Simulation summary

vulcanite CuTe (Pmmn); r2SCAN+D4; modulus of elasticity in shear 15 GPa; elastic modulus (E) 39 GPa